Simulation summary

According to LDA, Cd2Zn2Te3Se in R3m has a cell volume per atom of 29.2 Å^3/atom.
At the PBEsol level, a Ba-for-La substitution in LaAlTe3 in I-4m2 (1 of 5 replaced) shows a lattice parameter along the a axis of 4.422 Å, a unit cell dimension c of 18.92 Å, a ⟨d⟩ from the doped site to its 6 NNs of 3.316 Å and a volumetric strain based on volume per atom of 2.407 %.
According to LDA, a neutral Bi-on-Au antisite in Ba2AgAuBi2 in P-6m2 (24-atom cell) has an average outward relaxation of the first-neighbor shell around the defect of 0.230 Å and a largest host-atom relaxation distance of 0.230 Å.
At the HSE06@PBE level, a neutral Se vacancy in a sheet of WSSe (36-atom simulation cell, biaxially strained in-plane by -1%) (remark: doubtful) shows an ionization energy of 5.35 eV.
According to PBE, a (110)-oriented film of Ca2SrPBi (thickness ≈ 9 Å, indices referred to the ordered cell, As substituted for the outermost Bi) has a theoretical bandgap energy of 0.19 eV.
According to LDA, WC-type molybdenum monophosphide (remark: doubtful: it includes the strain energy of another functional's geometry) has an E_f of -0.73 eV atom⁻¹.
At the PBEsol level, the (001) surface of IrCoGeSi in P21 (14.3 Å film) (remark: doubtful: it includes the strain energy of another functional's geometry) shows a γ_surf of 1.81 J/m².
At the PBE level, the (10-11) face of CdAl4 in R-3m (7.5 Å thick film) shows a γ_surf of 0.68 J/m².